DFT results

compound	symmetry	system	theory	remark	result
surface reaction Al(C2H5)3(a) → Al(C2H5)2(a) + C2H5(a) on Al-terminated θ-CuAl2(001) in the presence of preadsorbed I (6.2 atoms nm⁻²)	-	1.46 nm² cell	optB88-vdW//rev-vdW-DF2	the same calculation in rev-vdW-DF2 missed its lab check on clean surfaces' barriers	activation barrier from the adsorbed reactant 1.28 eV; energy of the transition state relative to the gas-phase reactant 0.45 eV
wurtzite GaN	P63mc	Cd substituting for Ga adjacent to Al substituting for Ga (Cd_Ga–Al_Ga), charge 0, spin 1/2, about Cs symmetry, nucleus: Ga with 4 N at 1.94 to 1.95 Å, 3.52 Å from the atom with the most spin	HSE06	the isotropic part lacks core polarization	principal ⁶⁹Ga hyperfine value (smallest in size) -13.8 MHz; principal ⁶⁹Ga hyperfine value (middle in size) -14.9 MHz; principal ⁶⁹Ga hyperfine value (largest in size) -15.0 MHz
m-ZrO2	-	Ag substituting for Zr (Ag_Zr), net spin 1 μB at charge 0 and 0 μB at charge -1	r2SCAN	one charge is never the lowest (negative U); the same atoms are lower as another defect; such values missed their lab check	effective phonon energy (charge 0, along the 0/-1 configuration coordinate) 32 meV; relaxation energy (charge -1, from the geometry of charge 0) 1.28 eV; Huang Rhys factor (charge -1, from the geometry of charge 0) 31; effective phonon energy (charge -1, along the 0/-1 configuration coordinate) 36 meV; emission width at 0 K (electron capture at charge 0) 0.59 eV
Cl substitution for Si at the Si-terminated NiSi2(111) ∥ N-terminated TiN(111) CSL interface	-	one solute atom per 0.88 nm², matched at 7:12 surface cells, rotated by 10.9°, TiN strained by -2.8% and -2.8%	PBEsol	the same calculation in r2SCAN missed its lab check; an idealized interface, with no sites tried inside the TiN; the fracture surfaces are metastable; a lower, rearranged form isn't counted; the conductor would break within itself first	Rice-Wang change in the work of separation per solute atom (negative if embrittling) (solute on the NiSi2 fracture surface) -3.23 eV
protolytic cleavage of a ligand from Ga(CH3)3 by (CH3)2NNH2 yielding Ga(CH3N(CH3)NH)(CH3)2 and CH4 in the gas phase	-	-	PW6B95-D3(BJ)//ωB97X-D3(BJ)	-	reaction enthalpy at 298 K -72.1 kJ/mol
a-SiO2-coated a-InGaZnO4 (model structure 2)	-	O atom (bonded to 1 N at 1.45 Å, 1 Ga at 1.97 Å and 1 In at 2.13 Å; bonded to the added N; 1.6 Å into the amorphous InGaZnO4 from the interface) at an O vacancy with added N (charge +1; 2.2 Å into the amorphous InGaZnO4 from the interface) in a stack	PBEsol ΔSCF on HSE06 geometries	atoms' shifts narrowly missed their lab check; one small model of the interface; includes a wider rearrangement of the stack; atoms move off their sites	core-level O 1s binding-energy shift (relative to the mean line inside the amorphous InGaZnO4 without the defect) 1.34 eV; initial-state part of the O 1s shift (relative to the mean line inside the amorphous InGaZnO4 without the defect) 0.98 eV; final-state (screening) part of the O 1s shift (relative to the mean line inside the amorphous InGaZnO4 without the defect) 0.36 eV
the sublimation 2 Pr(C2H12B2N)3(s) → Pr2B12C12H72N6(g) (C2H12B2N has SMILES [BH3-][N+]([BH3-])(C)C)	-	chain structure, space group P21/c, 4 formula units per primitive cell	rev-vdW-DF2	this method missed its lab check on differences between like compounds; probably too high, as the crystal has no thermal expansion or disorder	sublimation entropy at 298 K and 1 bar 262 J/(mol K)
β-Ga2O3	C2/m	H interstitial adjacent to N substituting for O (H_i–N_O), on the O site with 3 Ga neighbours at a mean 1.87 Å, net spin 1 μB at charge +1 and 0 μB at charge 0, in a metastable form at charge 0	HISS + one-dimensional multiphonon theory with HSE06 coupling	one charge is never the lowest (negative U); other routes probably dominate; such values missed their lab check badly, and real capture can be far faster	direct multiphonon capture cross-section at 300 K (electron capture at charge +1) 3.2e-18 cm²
single Sb adatom at a square-microfacet (A-type) step on the Cu(111) surface	-	-	transition-state theory on PBEsol with r2SCAN+rVV10's prefactor	the same calculation in r2SCAN+rVV10 missed its lab check on barriers	rate per path of hopping along the step's foot (25 °C) 4.1e+06 s⁻¹; rate per path of hopping along the step's foot (100 °C) 5.9e+07 s⁻¹; rate per path of hopping along the step's foot (250 °C) 1.2e+09 s⁻¹; rate per path of hopping along the step's foot (400 °C) 6.7e+09 s⁻¹
a 3-atom Ta cluster on β-Si3N4(10-10) with 4.5 NH2 and 4.5 NH per nm²	-	lowest form found, unreacted with the surface	PBEsol	the same calculation in r2SCAN+rVV10 missed its lab check; rests on an intact structure that is metastable against reacting with the surface; the flat form isn't level	binding energy per atom against isolated adatoms (positive if bound) 3.19 eV; energy per atom relative to the bulk metal 3.71 eV; binding energy per atom against free atoms (positive if bound) 5.22 eV
trigonal Te	P3121	interstitial Ag, in the growth that favours it most, with chemical potentials relative to the elements of -0.12 eV for Ag	r2SCAN+rVV10 with HSE06 band edges + a hydrogenic model with r2SCAN's band mass	an unsure finite-size correction; a lower state may be missing; not checked against measurements	formation energy with Fermi level at valence band top (charge 0) 1.21 eV
a-Al2O3/a-InGaZnO4 stack	-	O atom (bonded to 1 H at 0.97 Å, 1 Zn at 2.04 Å and 2 In at 2.27 to 2.36 Å; bonded to the added H; 7.0 Å into the amorphous InGaZnO4 from the interface) at an O vacancy with added 2 H (charge +4; 6.3 Å into the amorphous InGaZnO4 from the interface) in a stack	HSE06	one small model of the interface; includes a wider rearrangement of the stack; an unsure alignment; the passivant doesn't stay bonded at the defect	intrinsic-atomic-orbital (IAO) charge of O (ground state) -0.86 e
amorphous oxide of In and Ga in the atomic ratio 1:2	-	In atom (bonded to 6 O; 3.27 Å from the defect) at interstitial H (charge +1; as a hydroxyl; nearest metals Ga at 2.3 Å, Ga at 2.4 Å, In at 2.5 Å, Ga at 3.0 Å and In at 3.0 Å)	r2SCAN	such values missed their lab check, which had only other elements; a learned potential made the glass	quadrupole coupling C_Q of ¹¹⁵In -121 MHz; field-gradient asymmetry η 0.60
α-cristobalite SiO2(101) at a surface fluorine coverage of 4.9 nm⁻²	-	C atom (in C9H17N2Zr; bonded to H, 2 C and Zr; one of 5 alike) of reacted ZrCp(NMe2)3 (split into C9H17FN2Zr (with F from the slab, with no bond to the surface) and C2H6N (on Si)), coverage 0.61 per nm²	r2SCAN ΔSCF on r2SCAN+rVV10 geometries	not checked against measurements; other products may be lower	core-level C 1s binding-energy shift (relative to C bonded to H, 2 C and Zr in gaseous ZrCp(NMe2)3) 0.42 eV; initial-state part of the C 1s shift (relative to C bonded to H, 2 C and Zr in gaseous ZrCp(NMe2)3) 0.84 eV; final-state (screening) part of the C 1s shift (relative to C bonded to H, 2 C and Zr in gaseous ZrCp(NMe2)3) -0.42 eV
amorphous In-Ga-Zn oxide (In:Ga:Zn = 5:1:6)	-	metal atom (of those within 4 Å) whose 1s level changes most at interstitial H (charge +1)	LAK ΔSCF on r2SCAN geometries	not checked against measurements; a learned potential made the glass; some sites aren't minima in HSE06; some sites include a lasting rearrangement of the glass	scatter (1σ) of the core-level Zn 2p binding-energy shift (over 17 sites where that is Zn) 0.33 eV
gaseous Cu(acac)(thf)	-	name: (acetylacetonato)(tetrahydrofuran)copper	r2SCAN-D4//ωB97X-D3(BJ)	not checked against measurements; the double hybrid and the other functionals disagree	vertical ionization energy 6.41 eV